Computed values

When the reaction SiH3CH3* → CH3* + SiH3* on Ni/Si-terminated NiSi(111) precovered with 0.6 iPr-dad per nm² (1.54 nm² cell, iPr-dad: 1,4-diisopropyl-1,4-diazabutadiene) is calculated with rev-vdW-DF2 (remark: this method missed its lab check on clean surfaces' barriers; an adsorbed state may be short-lived; a lower path, on which other bonds change too, may exist), the activation barrier from the adsorbed reactant is 1.71 eV.
When the reaction CH2CCHC* → CH2C* + CHC* on Ir(111) precovered with 3.9 N per nm² (1.03 nm² cell) is calculated with r²SCAN+rVV10//rev-vdW-DF2 (remark: the same calculation in rev-vdW-DF2 missed its lab check on clean surfaces' barriers), the activation barrier from the adsorbed reactant is 1.51 eV, the reverse activation barrier from the separately adsorbed products is 1.15 eV and the energy of the transition state less that on the clean surface, both relative to the gas is 0.87 eV.
When the reaction CH3* → CH2* + H* on Si-terminated Mo3Si(110) precovered with 7.4 CH3 per nm² (1.35 nm² cell) is calculated with r²SCAN+rVV10//rev-vdW-DF2 (remark: the same calculation in rev-vdW-DF2 missed its lab check on clean surfaces' barriers; the layer has a lower arrangement that the search missed; the barrier may be too high, as the path starts above the reactants' lowest state), the activation barrier from the adsorbed reactant is 1.08 eV and the energy of the transition state less that on the clean surface, both relative to the gas is 0.86 eV.
We ran rev-vdW-DF2 on the reaction SiH4* → SiH3* + H* on Ru(0001) precovered with 6.9 Cl per nm² (1.02 nm² cell) (remark: this method missed its lab check on clean surfaces' barriers; it may split as it lands) and found that its activation barrier from the adsorbed reactant is 0.19 eV.
We ran r²SCAN+rVV10//rev-vdW-DF2 on the reaction Rh(acac)(cod)* → Rh(cyclo[CCH2CH2CHCHCH2CH2CH])(acac)* + H* on Rh(211) precovered with 5.6 CH3 per nm² (1.78 nm² cell, acac: acetylacetonate, cod: 1,5-cyclooctadiene) (remark: the same calculation in rev-vdW-DF2 missed its lab check on clean surfaces' barriers; the slab's lower magnetic state isn't used) and found that its activation barrier from the adsorbed reactant is 0.40 eV and its energy of the transition state relative to the gas-phase reactant is -1.22 eV.
When the reaction Al(hfac)I* → AlI* + hfac* on Al/Cu-terminated θ-CuAl2(101) (hfac: hexafluoroacetylacetonate) is calculated with rev-vdW-DF2 (remark: this method missed its lab check; the surface itself rearranges), the activation barrier from the adsorbed reactant is 1.39 eV.
When the reaction Al(C2H5)2(Cp)* → Al(C2H5)(Cp)* + C2H5* on Al/Cu-terminated η2-CuAl(001) (axes b < c < a) is calculated with RPBE//rev-vdW-DF2 (remark: an adsorbate's ring lies on the surface, and has nearly left its metal; the reactant is unbound in this method, so this means little; the top lies below the separated reactants or products), the activation barrier from the adsorbed reactant is -0.06 eV.
We ran rev-vdW-DF2 on the reaction Co(CO)3(NO)* → Co(CO)2(NO)* + CO* on Co/Si-terminated CoSi(100) precovered with 6.8 Cl per nm² (1.17 nm² cell) (remark: this method missed its lab check on clean surfaces' barriers; the surface itself rearranges; a bond is so stretched that an adsorbate may be little more than its pieces; the layer rearranges into a higher form than its reference, and a lower one may exist) and found that its activation barrier from the adsorbed reactant is 1.22 eV.
We ran RPBE//rev-vdW-DF2 on the reaction NiCp(NO)* → Ni(cyclo[CCHCHCHCH])(NO)* + H* on Al/Ni-terminated NiAl(110) precovered with 10.7 H per nm² (0.94 nm² cell) (remark: the layer rearranges into a higher form than its reference, and a lower one may exist; the barrier may be too high, as the path starts above the reactants' lowest state) and found that its activation barrier from the adsorbed reactant is 2.34 eV.
We ran r²SCAN+rVV10//rev-vdW-DF2 on the reaction (Cp)* → cyclo[CCHCHCHCH]* + H* on Mo/Si-terminated tetragonal MoSi2(110) (remark: the same calculation in rev-vdW-DF2 missed its lab check) and found that its activation barrier from the adsorbed reactant is 0.97 eV.
When the reaction HfCp2(NH)* → HfCp(NH)* + (Cp)* on Hf/N-terminated HfN(100) is calculated with r²SCAN+rVV10//rev-vdW-DF2 (remark: the same calculation in rev-vdW-DF2 missed its lab check; an adsorbate's ring lies on the surface, and has nearly left its metal), the activation barrier from the adsorbed reactant is 0.25 eV.
When the elementary step CH3CH2CH2* + * → CH3CHCH2* + H* on Ni2Al3(10-11) with Al termination is calculated with optB88-vdW//rev-vdW-DF2 (remark: the same calculation in rev-vdW-DF2 missed its lab check), the activation barrier from the adsorbed reactant is 1.04 eV.
We ran r²SCAN+rVV10//rev-vdW-DF2 on the reaction Zr(Cp)* → Zr(cyclo[CCHCHCHCH])* + H* on Al-terminated D023-ZrAl3(110) (remark: the same calculation in rev-vdW-DF2 missed its lab check) and found that its activation barrier from the adsorbed reactant is 1.84 eV.
When the reaction Ti(N(CH3)2)3(Cp)* → Ti(cyclo[CCHCHCHCH])(N(CH3)2)3* + H* on Si-terminated C54-TiSi2(111) precovered with 17.6 Ti per nm² (1.82 nm² cell) is calculated with optB88-vdW//rev-vdW-DF2 (remark: the same calculation in rev-vdW-DF2 missed its lab check on clean surfaces' barriers; the program warned about an electronic state; an adsorbed state may be short-lived), the activation barrier from the adsorbed reactant is 0.13 eV.
We ran optB88-vdW//rev-vdW-DF2 on the reaction RuCl2(CO)3* → RuCl(CO)3* + Cl* on Al-terminated RuAl(100) precovered with 3.7 C2H5 per nm² (1.07 nm² cell) (remark: the same calculation in rev-vdW-DF2 missed its lab check on clean surfaces' barriers; the layer rearranges into a higher form than its reference, and a lower one may exist) and found that its activation barrier from the adsorbed reactant is 0.60 eV and its energy of the transition state relative to the gas-phase reactant is -3.13 eV.
When HI* dissociation into H* and I* on PF3-covered Mo(110) (PF3 coverage 3.6 nm⁻²) (1.12 nm² cell) is calculated with RPBE//rev-vdW-DF2 (remark: the saddle is mainly another motion than the bond's breaking; the top lies below the separated reactants or products), the activation barrier from the adsorbed reactant is -0.06 eV and the reverse activation barrier from the separately adsorbed products is 2.36 eV.